Y$_5$Pt$_2$In intermetallic (I4/mcm, no. 140) was studied in DFT (r2SCAN), where its Y 4d orbital occupancy per atom equals 2.0, its occupied Y 4d band centre relative to E$_F$ equals -1.99 eV, its Pt 5d orbital occupancy per atom equals 9.0, its occupied Pt 5d band centre relative to E$_F$ equals -3.72 eV, its In 5s orbital occupancy per atom equals 1.2 and its occupied In 5s band centre relative to E$_F$ equals -5.69 eV. Within DFT (r2SCAN), Sr2Gd2Ge2O (I4/mmm) is found to have a Ge 4p orbital occupancy per atom of 3.8, an occupied Ge 4p band centre relative to E$_F$ of -1.42 eV, an O 2p orbital occupancy per atom of 4.9 and an occupied O 2p band centre relative to E$_F$ of -5.47 eV. Within DFT (r2SCAN), the barium palladium germanide Ba$_2$Pd$_3$Ge$_5$ (Ibam, no. 72) is found to have a Ge 4p orbital occupancy per atom of 2.9 and an occupied Ge 4p band centre relative to E$_F$ of -2.96 eV. the manganese iron germanide Mn$_3$Fe$_2$Ge$_3$ (P6$_3$/mcm, no. 193) was studied in DFT (r2SCAN), where its Mn 3d orbital occupancy per atom equals 5.7, its occupied Mn 3d band centre relative to E$_F$ equals -2.96 eV, its Fe 3d orbital occupancy per atom equals 6.9, its occupied Fe 3d band centre relative to E$_F$ equals -2.82 eV, its Ge 4s orbital occupancy per atom equals 1.5 and its occupied Ge 4s band centre relative to E$_F$ equals -9.92 eV. Within DFT (r2SCAN), La3PdPt3 (Imm2) is found to have a La 5d orbital occupancy per atom of 2.0, an occupied La 5d band centre relative to E$_F$ of -2.78 eV, a La 4f orbital occupancy per atom of 0.2, an occupied La 4f band centre relative to E$_F$ of -2.43 eV, a Pd 4d orbital occupancy per atom of 9.3 and an occupied Pd 4d band centre relative to E$_F$ of -2.97 eV. Within DFT (r2SCAN), CeRhAl (Pnma) is found to have an Al 3p orbital occupancy per atom of 2.0 and an occupied Al 3p band centre relative to E$_F$ of -2.56 eV. Within DFT (r2SCAN), the rhodium germanide Rh$_7$Ge (Fm-3m, no. 225) is found to have a Rh 4d orbital occupancy per atom of 8.2, an occupied Rh 4d band centre relative to E$_F$ of -2.97 eV, a Ge 4s orbital occupancy per atom of 1.4, an occupied Ge 4s band centre relative to E$_F$ of -9.58 eV, a Ge 4p orbital occupancy per atom of 2.7 and an occupied Ge 4p band centre relative to E$_F$ of -4.72 eV. MgMnPdPt intermetallic (I-4m2, no. 119) was studied in DFT (r2SCAN), where its Mn 3d orbital occupancy per atom equals 5.5, its occupied Mn 3d band centre relative to E$_F$ equals -3.48 eV, its Pd 4d orbital occupancy per atom equals 9.5, its occupied Pd 4d band centre relative to E$_F$ equals -3.46 eV, its Pt 5d orbital occupancy per atom equals 9.3 and its occupied Pt 5d band centre relative to E$_F$ equals -3.64 eV. Within DFT (r2SCAN), the strontium magnesium phosphide Sr$_2$Mg$_2$P$_3$ (C2/m, no. 12) is found to have a P 3p orbital occupancy per atom of 4.8 and a band center ε_3p − E$_{VBM}$ of occupied P states of -2.37 eV. Within DFT (r2SCAN), the calcium copper aluminum germanide CaCuAlGe$_2$ (I-4m2, no. 119) is found to have a Ge 4p orbital occupancy per atom of 3.4 and an occupied Ge 4p band centre relative to E$_F$ of -3.78 eV. the rubidium lead lanthanum bromide RbPbLaBr$_6$ (P-31c, no. 163) was studied in r2SCAN+rVV10, where its La 4f orbital occupancy per atom equals 0.2, its band center ε_4f − E$_{VBM}$ of occupied La states equals -0.88 eV, its Br 4p orbital occupancy per atom equals 5.5 and its band center ε_4p − E$_{VBM}$ of occupied Br states equals -1.26 eV. RbPdTeO$_6$ (P312, no. 149) was studied in DFT (r2SCAN), where its Te 5p orbital occupancy per atom equals 1.2, its occupied Te 5p band centre relative to E$_F$ equals -5.05 eV, its O 2p orbital occupancy per atom equals 4.9 and its occupied O 2p band centre relative to E$_F$ equals -2.44 eV.